Computed values

| compound | symmetry | system | functional | high-frequency dielectric constant used as input to AMSET |
|---|---|---|---|---|
| tetragonal AgZn2InTe4 | #121 | temperature: 900, bands: hse06, carriers: electrons, doping: 19 | perturbation theory (r2SCAN) | 8.7 |
| trigonal YCdSbTe | #156 | temperature: 900, bands: hse06, carriers: holes, doping: 19 | perturbation theory (r2SCAN) | 11.3 |
| tetragonal cesium azide | - | temperature: 600, bands: hse06, carriers: holes, doping: 19 | perturbation theory (r2SCAN) | 2.5 |
| cubic RhPTe | #198 | temperature: 600, bands: hse06, carriers: electrons, doping: 21 | perturbation theory (r2SCAN) | 20.2 |
| monoclinic Na2In2Bi2Sb5As | #6 | - | perturbation theory (r2SCAN) | 13.6 |
| cubic Lu3Au3Bi4 | #220 | temperature: 300, bands: hse06, carriers: holes, doping: 19 | perturbation theory (r2SCAN) | 33.1 |
| rhombohedral CdAs2Cl2 | #166 | temperature: 900, bands: hse06, carriers: electrons, doping: 19 | perturbation theory (r2SCAN) | 6.0 |
| tetragonal AuAlTe2 | #122 | temperature: 600, bands: hse06, carriers: electrons, doping: 19 | perturbation theory (r2SCAN) | 10.4 |